DFT results

Formula, System, Method, Remark, Result
methylated a-SiO2 (SiOCH model) with 2.8 Si-CH3 and 1.4 OH per nm², "reaction OH* + BuNH2 → C4H10N* + H2O (BuNH2 = butylamine), 1.45 nm² cell, gas at 10 Pa", transition-state theory on ωB97M-V//r²SCAN+rVV10, r2SCAN+rVV10 missed its lab check on sticking probabilities; one patch of a glass that a learned potential made; the slab may have a lower form, "activation energy of the reaction from the adsorbed state, from the local Arrhenius slope at 250 °C 1.49 eV; base-10 logarithm of the unimolecular rate constant from the adsorbed state in s⁻¹ at 250 °C -1.9; base-10 logarithm of the reverse rate coefficient in s⁻¹ at 250 °C 3.6; log10 of the reactive sticking coefficient at 250 °C -10.8"
non-crystalline InGaZnO4 formed by cooling at 3 kelvin per picosecond, "In atom (with a share of the trapped electrons; neighbours O at 2.11, 2.12, 2.22 and 2.41 Å; nearest metal In at 2.88 Å; 4.34 Å from the defect) at interstitial H (charge -1; as a hydroxyl; nearest metals Ga at 2.5 Å, Zn at 2.5 Å, In at 2.6 Å, In at 2.6 Å and Zn at 3.3 Å)", r2SCAN, "such values missed their lab check, which had only other elements; a learned potential made the glass; it may ionize in a larger cell; metals trap two of the electrons, and in HSE06 such forms are almost never as stable as charge +1", ¹¹⁵In C_Q -260 MHz; electric-field-gradient (EFG) asymmetry η 0.55
a free-standing (112) film of 8 cation layers cut from tetragonal (P42/nmc) HfO2, "indexed on a 3.6 × 3.6 × 5.2 Å cell, bare", PBEsol on r²SCAN+rVV10 geometries, not checked against measurements, energy of the parent bulk crystal relative to the bulk monoclinic (P21/c) phase 134.8 meV per cation
the reaction CH3C(C)C(CH2)CH3* + O* → CH3C(CH2)C(C)CH2* + OH* on Ru(10-15), -, harmonic transition-state theory on RPBE//rev-vdW-DF2, -, "log10 k_fwd (s⁻¹ per site, unit coverages) at 200 °C 0.1; log10 k_fwd (s⁻¹ per site, unit coverages) at 300 °C 2.3; log10 k_fwd (s⁻¹ per site, unit coverages) at 400 °C 3.9; lg(k_rev/s⁻¹) at 300 °C, site-normalised, unit coverages 1.4"